DFT results

We ran AM05 on BaPbSr2Ti4O12 (P4/mmm) (remark: doubtful) and found that its hole conductivity effective mass (directional harmonic mean) is 1.296 mₑ.
When a nanosheet of ordered GeS0.5Se0.5 (P21/m) (2L) is calculated with rev-vdW-DF2 (remark: doubtful), the hole conductivity effective mass (directional harmonic mean) is 0.313 mₑ.
When SnSiO4 (Fmmm) is calculated with TPSS (remark: doubtful), the hole conductivity effective mass (directional harmonic mean) is 1.585 mₑ.
We ran rev-vdW-DF2 on In3Ga3S2Se4 (Cm) and found that its hole conductivity effective mass (directional harmonic mean) is 0.196 mₑ.
We ran PBE+D4 on zincblende cadmium selenide (F-43m) and found that its hole conductivity effective mass (directional harmonic mean) is 0.146 mₑ, its Hill-averaged shear modulus GH is 13.98 GPa, its Young's modulus E in the Hill approximation is 38.31 GPa, its elastic stiffness coefficient c11 is 59.47 GPa, its elastic stiffness coefficient c12 is 44.03 GPa and its elastic stiffness coefficient c44 is 20.80 GPa. Measurements on CdSe (F-43m) find a Young's modulus of 53 GPa (film, on GaSb (211)B substrate, nanoindentation). Measurements on CdSe (P63mc) find a hole mass of 0.6 m_e (density-of-states) and a shear modulus of 15 GPa (polycrystal, 298 K).
We ran GFN1-xTB (tight binding) on ZrGeSi4N8 (Pm) (remark: doubtful: it relaxed to a cell whose proportions differ from the given one's by over 8%) and found that its hole conductivity effective mass (directional harmonic mean) is 2.893 mₑ, its Hill-averaged shear modulus GH is 44.77 GPa, its Young's modulus E in the Hill approximation is 121.1 GPa, its maximum phonon frequency at Γ (simulation cell) is 973.1 cm^-1, its mixing energy relative to GeSi2N4 and ZrSi2N4 in the Pm structure is -203.3 meV per atom and its ν (Hill average) is 0.352.
We ran DFT (PBEsol) on Sc2AlGaO6 (R3) (remark: doubtful) and found that its hole conductivity effective mass (directional harmonic mean) is 1.062 mₑ.
When a nanosheet of ordered HfS0.5Se1.5 (Pm) (2L) is calculated with DFT-LDA, the hole conductivity effective mass (directional harmonic mean) is 0.183 mₑ.
When a sheet of Zn2PI (R3m) (2 layers) is calculated with PBE+D3(BJ), the hole conductivity effective mass (directional harmonic mean) is 0.176 mₑ.
We ran PBE+D3(BJ) on a sheet of As4S3Se3 (Cm) (1 layer) and found that its hole conductivity effective mass (directional harmonic mean) is 0.423 mₑ.
We ran r²SCAN+D4 on ordered In0.6Ga0.4P0.4As0.6 (R3m) (remark: doubtful: the gap is so narrow that the bands may be inverted) and found that its hole conductivity effective mass (directional harmonic mean) is 0.087 mₑ.
We ran DFT (PBEsol) on ordered Mg0.5Hg0.5S (P-4m2) and found that its hole conductivity effective mass (directional harmonic mean) is 0.342 mₑ.
We ran DFT (PBEsol) on ScInO3 (C2/m) (remark: doubtful) and found that its hole conductivity effective mass (directional harmonic mean) is 1.686 mₑ.
We ran revTPSS on YAl4N5 (I4/m) and found that its hole conductivity effective mass (directional harmonic mean) is 0.453 mₑ.
When CaY2TeSe3 (Pm) is calculated with DFT (PBEsol), the hole conductivity effective mass (directional harmonic mean) is 0.330 mₑ, the Hill-averaged shear modulus GH is 27.36 GPa, the Young's modulus E in the Hill approximation is 67.36 GPa, the maximum phonon frequency at Γ (simulation cell) is 223.4 cm^-1, the mixing energy relative to CaY2Te4 and CaY2Se4 in the P2/m structure is 7.501 meV per atom and the ν (Hill average) is 0.231.
When In3AlP4 (Cm) is calculated with PBE+D4, the hole conductivity effective mass (directional harmonic mean) is 0.192 mₑ.